Calculated properties

Formula  Case  Method  Remark  Result
amorphous In-Ga-Zn oxide (In:Ga:Zn = 4:1:1)  In atom (with a share of the trapped electrons; neighbours O at 2.15, 2.18, 2.19 and 2.28 Å; nearest metal In at 2.81 Å; 3.21 Å from the defect) at interstitial H (charge -1; as a hydroxyl; nearest metals Ga at 2.3 Å, In at 2.4 Å, In at 2.6 Å, Zn at 2.7 Å and In at 2.7 Å)  r²SCAN  such values missed their lab check, which had only other elements; a learned potential made the glass; metals trap two of the electrons, and in HSE06 such forms are almost never as stable as charge +1  ¹¹⁵In quadrupolar coupling constant C_Q -231 MHz; electric field gradient asymmetry parameter 0.62
amorphous InGaZnO4 of low density (5.53 g/cm³)  In atom (bonded to 5 O and 1 H; to 6 O without the defect; 2.15 Å from the defect) at an O vacancy holding one H (charge +1; as H on metal; the missing O was bonded to 1 In and 2 Ga; nearest metals Ga at 1.7 Å, In at 2.2 Å, Ga at 2.5 Å, Zn at 3.0 Å and Ga at 3.5 Å)  r²SCAN  such values missed their lab check, which had only other elements; a learned potential made the glass  ¹¹⁵In quadrupolar coupling constant C_Q 220 MHz; electric field gradient asymmetry parameter 0.37
non-crystalline In–Ga–Zn oxide with [In]:[Ga]:[Zn] = 1:3:6  In atom (bonded to 5 O; 3.65 Å from the defect) at an O vacancy holding one H (charge -1; as H on metal; the missing O was bonded to 1 Ga and 2 Zn; nearest metals Ga at 1.5 Å, Zn at 1.7 Å, Zn at 1.8 Å, Zn at 2.7 Å and Ga at 3.3 Å)  LAK on r2SCAN geometries  such values missed their lab check, which had only other elements; a learned potential made the glass; metals trap two of the electrons, and in HSE06 such forms are almost never as stable as charge +1; the sign means little, as η is near 1  ¹¹⁵In quadrupolar coupling constant C_Q -128 MHz
non-crystalline In–Ga–Zn oxide with [In]:[Ga]:[Zn] = 3:1:1  In atom (bonded to 5 O; to 6 O without the defect; 3.86 Å from the defect) at an O vacancy (charge 0; the missing O was bonded to 3 In and 1 Ga; nearest metals Ga at 1.6 Å, In at 1.8 Å, In at 2.4 Å, In at 2.7 Å and In at 3.4 Å)  r²SCAN  such values missed their lab check, which had only other elements; a learned potential made the glass  ¹¹⁵In quadrupolar coupling constant C_Q 257 MHz; electric field gradient asymmetry parameter 0.64
non-crystalline In–Ga–Zn oxide with [In]:[Ga]:[Zn] = 2:2:1  In atom (bonded to 5 O and 1 H; to 5 O without the defect; 1.86 Å from the defect) at interstitial H (charge -1; as H on metal; nearest metals Ga at 1.8 Å, In at 1.9 Å, Ga at 2.8 Å, In at 3.1 Å and In at 3.3 Å)  r²SCAN  such values missed their lab check, which had only other elements; a learned potential made the glass; usually not the lowest form at this charge  ¹¹⁵In quadrupolar coupling constant C_Q -230 MHz; electric field gradient asymmetry parameter 0.58
amorphous indium zinc oxide with an atomic In:Zn ratio of 1:1  In atom (bonded to 6 O; 2.98 Å from the defect) at interstitial H (charge +1; as a hydroxyl; nearest metals Zn at 2.4 Å, Zn at 2.6 Å, In at 2.6 Å, In at 2.8 Å and In at 3.0 Å)  LAK on r2SCAN geometries  such values missed their lab check, which had only other elements; a learned potential made the glass  ¹¹⁵In quadrupolar coupling constant C_Q -127 MHz
amorphous In-Ga-Zn oxide (In:Ga:Zn = 2:1:1)  In atom (bonded to 6 O; 3.58 Å from the defect) at interstitial H (charge -1; as H on metal; nearest metals Zn at 1.5 Å, Ga at 2.1 Å, In at 2.6 Å, In at 3.2 Å and Ga at 3.5 Å)  r²SCAN  such values missed their lab check, which had only other elements; a learned potential made the glass; usually not the lowest form at this charge; the sign means little, as η is near 1  ¹¹⁵In quadrupolar coupling constant C_Q 210 MHz; electric field gradient asymmetry parameter 0.96
non-crystalline In–Ga–Zn oxide with [In]:[Ga]:[Zn] = 4:2:3  In atom (bonded to 6 O; 2.98 Å from the defect) at interstitial H (charge -1; as a hydroxyl; nearest metals Ga at 2.4 Å, Zn at 2.5 Å, Ga at 2.8 Å, Ga at 2.9 Å and In at 3.0 Å)  r²SCAN  such values missed their lab check, which had only other elements; a learned potential made the glass; it may ionize in a larger cell; metals trap two of the electrons, and in HSE06 such forms are almost never as stable as charge +1; includes a lasting rearrangement of the glass  ¹¹⁵In quadrupolar coupling constant C_Q -181 MHz; electric field gradient asymmetry parameter 0.74
non-crystalline In–Ga–Zn oxide with [In]:[Ga]:[Zn] = 2:3:1  In atom (bonded to 6 O at 2.07 to 2.53 Å), defect-free, quenched sample 1  r2SCAN with semicore states  such values missed their lab check, which had only other elements; a learned potential made the glass  ¹¹⁵In quadrupolar coupling constant C_Q -197 MHz
amorphous In2O3  In atom (bonded to 6 O at 2.09 to 2.31 Å), defect-free, quenched sample 3  HSE06 on r2SCAN geometries  such values missed their lab check, which had only other elements; a learned potential made the glass  ¹¹⁵In quadrupolar coupling constant C_Q 148 MHz
amorphous In-Ga-Zn oxide (In:Ga:Zn = 2:1:3)  In atom (bonded to 5 O; 2.97 Å from the defect) at an O vacancy (charge 0; the missing O was bonded to 1 In and 2 Zn; nearest metals In at 1.2 Å, Zn at 2.3 Å, Zn at 2.4 Å, In at 3.0 Å and Zn at 3.1 Å)  HSE06 on r2SCAN geometries  such values missed their lab check, which had only other elements; a learned potential made the glass; includes a lasting rearrangement of the glass  ¹¹⁵In quadrupolar coupling constant C_Q -270 MHz
amorphous indium gallium oxide with an atomic In:Ga ratio of 3:1  In atom (bonded to 6 O; 2.96 Å from the defect) at an O vacancy holding two H (charge +2; as one H on metal and a hydroxyl; the missing O was bonded to 1 In and 2 Ga; nearest metals Ga at 1.7 Å, Ga at 2.2 Å, In at 2.4 Å, In at 3.2 Å and Ga at 3.4 Å)  HSE06 on r2SCAN geometries  such values missed their lab check, which had only other elements; a learned potential made the glass; includes a lasting rearrangement of the glass  ¹¹⁵In quadrupolar coupling constant C_Q 226 MHz
non-crystalline In–Ga–Zn oxide with [In]:[Ga]:[Zn] = 3:2:1  In atom (bonded to 5 O; 3.49 Å from the defect) at interstitial H (charge +1; as a hydroxyl; nearest metals Ga at 2.4 Å, Ga at 2.7 Å, In at 2.8 Å, Ga at 3.1 Å and Ga at 3.4 Å)  r²SCAN  such values missed their lab check, which had only other elements; a learned potential made the glass  ¹¹⁵In quadrupolar coupling constant C_Q 232 MHz; electric field gradient asymmetry parameter 0.37
non-crystalline In–Ga–Zn oxide with [In]:[Ga]:[Zn] = 1:2:1  In atom (bonded to 6 O at 2.08 to 2.48 Å), defect-free, quenched sample 4  HSE06 on r2SCAN geometries  such values missed their lab check, which had only other elements; a learned potential made the glass  ¹¹⁵In quadrupolar coupling constant C_Q 225 MHz
amorphous In-Ga-Zn oxide (In:Ga:Zn = 5:1:3)  In atom (neighbours O at 2.15, 2.21, 2.22, 2.34 and 2.48 Å; H at 1.86 Å; nearest metal Zn at 3.12 Å; 1.86 Å from the defect) at an O vacancy holding one H (charge +1; as H on metal; the missing O was bonded to 3 In and 1 Zn; nearest metals In at 2.0 Å, In at 2.2 Å, Zn at 2.2 Å, In at 2.7 Å and In at 3.5 Å)  HSE06 on r2SCAN geometries  such values missed their lab check, which had only other elements; a learned potential made the glass; the sign means little, as η is near 1  ¹¹⁵In quadrupolar coupling constant C_Q 173 MHz; electric field gradient asymmetry parameter 0.94
non-crystalline In–Ga–Zn oxide with [In]:[Ga]:[Zn] = 10:1:1  In atom (neighbours O at 2.06, 2.12, 2.13, 2.19 and 2.24 Å; nearest metal In at 3.23 Å; 2.27 Å from the defect) at an O vacancy (charge +2; the missing O was bonded to 3 In and 1 Zn; nearest metals Zn at 2.3 Å, In at 2.3 Å, In at 2.4 Å, In at 2.7 Å and Zn at 3.1 Å)  r²SCAN  such values missed their lab check, which had only other elements; a learned potential made the glass; the sign means little, as η is near 1  ¹¹⁵In quadrupolar coupling constant C_Q 95 MHz; electric field gradient asymmetry parameter 0.99
amorphous indium zinc oxide with an atomic In:Zn ratio of 5:1  In atom (bonded to 6 O; 2.65 Å from the defect) at interstitial H (charge +1; as a hydroxyl; nearest metals In at 2.6 Å, In at 2.7 Å, In at 2.7 Å, In at 2.8 Å and In at 3.0 Å)  HSE06 on r2SCAN geometries  such values missed their lab check, which had only other elements; a learned potential made the glass  ¹¹⁵In quadrupolar coupling constant C_Q -92 MHz